Calculated properties

DFT-PBE predicts that rhombohedral bismuth ferrite in #161 (at 15 GPa) has a change in volume of -10.87 %.

DFT-r2SCAN predicts that Pb2SeTe in Pm (+1.5% biaxial strain in the (010) plane) has a longest distance from Se to its first shell of neighbours of 3.434 Å and a strain normal to the (010) plane of -0.944 %.

DFT-PBE predicts that CoCu3 in #47 (+1% biaxial strain in the (001) plane) has a net magnetic moment of 0.40 μB per atom.

DFT (LDA) gives Pd3Au3Sn2 in R-3m a density of states within about 0.2 eV of the Fermi level of 0.392 states/eV per atom.

revPBE predicts that Co3PdNi2 in #156 has a density of states within about 0.2 eV of the Fermi level of 1.153 states/eV per atom, a spin polarisation near the Fermi level of -71.54 % and a largest spin moment on one atom of 1.830 μB.

r2SCAN+D4 predicts that β-gallium(II) sulfide in #194 has a computed smallest direct gap of 2.167 eV. Experimentally, it has a smallest direct gap of 3.05 eV (hexagonal).

DFT-PBE gives Lu5NiPb3 in #193 a largest spin moment on one atom of 0.000 μB.

SevenNet-l3i5 (machine-learned potential) gives InAlPSb in #25 a formation energy of -0.26 eV per atom.

MACE-MPA-0 (machine-learned potential) predicts that Cd2Mg3Se3Te2 in #160 has an elastic constant C44 of 11.82 GPa, a Poisson's ratio (Hill average) of 0.342, a longitudinal speed of sound in a polycrystal of 3.726 km/s, a transverse speed of sound in a polycrystal of 1.825 km/s and an elastic Debye temperature of 194.0 K.

r2SCAN+D3(BJ) gives W3MoSe2Te6 in #6 a density of states within about 0.4 eV of the Fermi level of 0.230 states/eV per atom.

DFT-PBEsol predicts that Ag2NiSn in #225 has a density of states within about 0.2 eV of the Fermi level of 0.498 states/eV per atom and a mean Fermi velocity of 6.527 10⁵ m/s.

HSE06@PBE gives HfSn3O8 in #121 (at 2.5 GPa) a computed band gap of 3.48 eV.

DFT-PBE gives Sr6GaN5 in #193 a mean electron effective mass of 0.29 electron masses.

DFT-PBEsol gives CaZn2P2 in #164 (-3% uniaxial strain along [0001]) (remark: without LO-TO splitting) a highest zone-center phonon frequency of 309 cm⁻¹.

DFT-PBEsol predicts that MnFePd3Ni3 in #47 (+2.4% uniaxial strain along [010]) has a density of states within about 0.2 eV of the Fermi level of 0.687 states/eV per atom, a spin polarisation near the Fermi level of -39.61 %, a largest spin moment on one atom of 3.665 μB, an energy relative to the unstrained cell of 3.786 meV/atom and a uniaxial stress, positive in tension of 4.083 GPa.

DFT-PBE gives Pb3HgTe4 in #160 (remark: doubtful: the gap is so narrow that the bands may be inverted) a mean electron effective mass of 0.10 electron masses.